{"compound": "B2H6 on the clean Ti-terminated TiN(111) surface", "system": "coverage 1.08 per nm², reacted: split into 2 × BH2 (on Ti) and 2 × H (on Ti), 4 B-H bonds opened", "method": "vdW-DF2", "remark": "the same calculation in r2SCAN+rVV10 missed its lab check; may include a change of the slab's magnetic state", "reactive chemisorption energy, gas-phase reference (negative = exothermic) [eV]": -4.66}
{"compound": "Hf(NEtMe)4 adsorbed on bare α-Al2O3(0001)", "system": "coverage 0.73 per nm², intact", "method": "r2SCAN+rVV10", "adsorption-induced deformation energy of the surface [eV]": 1.63, "energy cost of distorting the adsorbate from its free geometry to its adsorbed geometry [eV]": 4.64, "interaction term of the adsorption energy, with adsorbate and surface in their deformed geometries [eV]": -12.26, "nonlocal dispersion component of E_ads [eV]": -1.30}
{"compound": "single molybdenum adatom on Ru(0001) whose surface layer is a quarter Pd", "method": "transition-state theory on r2SCAN+rVV10", "remark": "not checked against measurements; the added element's arrangement is assumed", "single-path hopping rate in the most favorable direction at 25 °C [s⁻¹]": 5.5e-15, "single-path hopping rate in the most favorable direction at 100 °C [s⁻¹]": 1.4e-09, "single-path hopping rate in the most favorable direction at 250 °C [s⁻¹]": 0.0019, "single-path hopping rate in the most favorable direction at 400 °C [s⁻¹]": 5.0}
{"compound": "α-cristobalite SiO2(101) with 4.9 single silanols per nm²", "system": "loss peak (mostly the O-H stretch of OH bonded to Si; the lower in wavenumber of 2 such) in the infrared difference spectrum (after less before, reacting groups only, field normal to the surface, 20 cm-1 line width) of the step O-SiH2I* + H2O → O-SiH2(OH)* + HI (earlier: SiH2I2 binds at O-H and loses I as HI), 1.6 nm² cell", "method": "r2SCAN+rVV10", "remark": "not checked against measurements; the product may have lower forms", "lost infrared intensity, normalised to one cell and quoted for a single line of matching height [km/mol]": 130}
{"compound": "gas-phase dissociation AlBr3(NCMe)⁻ → AlBr2(NCMe)⁻ (as loosely held pieces) + Br", "system": "NCMe: acetonitrile", "method": "ωB97M-V//ωB97X-D3(BJ)", "remark": "not checked against measurements", "E_diss at 0 K [eV]": 3.60}
{"compound": "freestanding HfO2 membrane with (111) faces and 5 cation layers, derived from the polar oIII polymorph (Pca2_1)", "system": "polar axis c, with 6 H2O taken up on each face per 45 Å² cell", "method": "r2SCAN+rVV10", "remark": "not checked against measurements; some molecules are loosely bound and turn easily; sensitive to the arrangement of H", "vacuum level difference between the polar faces (positive minus negative) [eV]": -3.04, "change in ionization potential relative to the bare film (from the bulk VBM, averaged over both surfaces) [eV]": -0.96}
{"compound": "Y/Al co-doped CaTiO3 perovskite (3 Y replacing Ca and 3 Al replacing Ti per 8 f.u.)", "system": "one quasi-random cell, stress-free, space group P1, pseudocubic axes a ≤ b ≤ c", "method": "DFT (PBEsol)", "remark": "not checked against measurements; the perovskite cell's tilts and polarity may come from its cation order; includes local shifts around the defects", "mean Ti polar displacement along the a axis [Å]": 0.002, "average b-axis polar displacement of titanium atoms [Å]": 0.010, "mean polar off-centring of titanium along the c axis [Å]": 0.014}
{"compound": "amorphous InGaZnO4 generated with a cooling rate of 3 K/ps", "system": "Ga atom (bonded to 4 O at 1.81 to 1.88 Å) (the lower in coupling of 2 such), defect-free, quenched sample 5", "method": "r2SCAN with semicore states", "remark": "such values missed their lab check; a learned potential made the glass", "⁷¹Ga NMR quadrupolar coupling parameter C_Q [MHz]": -18.7}